Simulation summary

Q: What does r²SCAN give for Ta2MnSe4 (P-1)?
A: The density of states within about 0.4 eV of the Fermi level is 0.283 states/eV per atom and the largest spin moment on one atom is 4.164 μB.

Q: What does LDA give for Pt4Ag (C2/m)?
A: The volume is 15 Å³ per atom.

Q: What does HSE give for a zinc-on-boron substitution (site 2 of 2) in β-CaB4O7 (1 out of 16)?
A: The calculated widest gap near the Fermi level is 6.085 eV, the calculated gap between filled and empty levels is 1.776 eV, the net spin moment of the cell is 1 μB and the largest spin moment on one atom is 0.351 μB.

Q: What does r²SCAN give for a nitrogen-on-oxygen substitution in cubic BaNbO3 (1 out of 24) (remark: doubtful)?
A: The substitution energy is 2.4 eV.

Task: estimate the r2SCAN+SOC result for a (001)-oriented Ca3Ir4Sn4 surface (I-43m) (8.0 Å thin film).
Answer: work function 4.4 eV

Task: estimate the MACE-MPA-0+D3(BJ) (machine-learned potential) result for Ba2SrIn2AsP3 (Cm).
Answer: shear modulus (Hill average) 22.45 GPa, Young's modulus (Hill average) 57.80 GPa, highest zone-centre vibration of the computed cell 290.4 cm⁻¹, energy of mixing from Ba2SrIn2As4 and Ba2SrIn2P4 in the C2/m structure 6.849 meV/atom, Poisson's ratio (Hill average) 0.287 and longitudinal speed of sound in a polycrystal 3.889 km/s

Q: What does r²SCAN give for a (100)-oriented HgSe surface (Pmn21) (15.8 Å thin film)?
A: The electron affinity is 4.8 eV.

Task: estimate the optB88-vdW result for a (11-20)-oriented TiNbCAs surface (P-3m1) (6.5 Å thin film) (remark: doubtful: it includes the strain energy of another functional's geometry).
Answer: surface energy 2.4 J/m²

Q: What does HISS give for a (0001)-oriented Ta3Te4 surface (P63/m) (7.1 Å thin film)?
A: The density of states within about 0.2 eV of the Fermi level is 0.310 states/eV per atom.

Q: What does r2SCAN+SOC give for a molybdenum-on-tantalum substitution (site 1 of 4) in Ti3Ta4SiC4 (P3m1) (1 out of 16)?
A: The density of states within about 0.4 eV of the Fermi level is 0.441 states/eV per atom.

Task: estimate the r²SCAN result for a (110)-oriented Rh8Cu surface (I4/mmm) (22.6 Å thin film).
Answer: density of states within about 0.2 eV of the Fermi level 1.665 states/eV per atom

Q: What does rVV10 give for CuC4N2H4Cl2 (C2/m) (remark: doubtful)?
A: The electron effective mass is 2.57 electron masses.

Q: What does HSEsol give for MnAs2F12 (P-1)?
A: The calculated band gap is 5.0 eV.

Task: estimate the GGA-PBEsol result for MgZrIrIn (F-43m).
Answer: volume 18 Å³ per atom

Task: estimate the rMS-RPBEl result for Ti2Rh3 (I4/mmm).
Answer: calculated band gap 0.0 eV

Q: What does SevenNet-l3i5 (machine-learned potential) give for a rhodium-on-gallium substitution (2-fold site) in FeGa3 (P42/mnm) (1 out of 24)?
A: The substitution energy is -0.2 eV.

Task: estimate the optB88-vdW result for a (010)-oriented film of Sc3Sb2Te (film thickness ~12 Å, {110}-oriented with respect to the parent cubic axes, Bi in place of the outermost Sb).
Answer: work function 4.2 eV

Q: What does LDA give for a neutral nitrogen vacancy in HgZnC4N4Se4 (P1) (supercell of 28 atoms)?
A: The net spin moment of the cell is 1 μB and the largest spin moment on one atom is 0.653 μB.

Task: estimate the MS2 result for Ba2SrCu3As3 (R32).
Answer: density of states within about 0.4 eV of the Fermi level 0.263 states/eV per atom

Task: estimate the HSE result for MgPb7S8 (C2/m).
Answer: calculated band gap 1.2 eV

Q: What does SCAN0 give for ScGeSb3Te7 (P3m1)?
A: The calculated widest gap near the Fermi level is 1.217 eV and the calculated gap between filled and empty levels is 1.217 eV.

Q: What does LDA give for AgAl3 (Pmmn)?
A: The density of states within about 0.2 eV of the Fermi level is 0.300 states/eV per atom.

Task: estimate the optB88-vdW result for a germanium-on-silicon substitution in B20 NiSi (1 out of 16) (remark: doubtful: it includes the strain energy of another functional's geometry).
Answer: substitution energy 0.5 eV

Q: What does r²SCAN give for a (100)-oriented CdZnO2 surface (Pna21) (8.8 Å thin film)?
A: The ionization energy is 5.6 eV.